DFT results

RPBE ΔSCF on r2SCAN+rVV10 geometries gives a surface Ni atom (bonded to 4 Si, and to Mo of the adsorbate; 0.1 Å below the adsorbate-free surface's top heavy atom) beside reacted MoF6 (split into F4Mo (on Ni and Si) and 2 × F (on Si)) on bare NiSi(010), in the setting Pnma, whose b is the shortest axis (coverage 0.89 per nm²) (remark: its lab check passed, but had no case like this; the thin slab distorts; the surface is metastable, as it has a lower form; other products may be lower) a core-level Ni 2p3/2 binding-energy shift (relative to the substrate's own line) of -0.83 eV.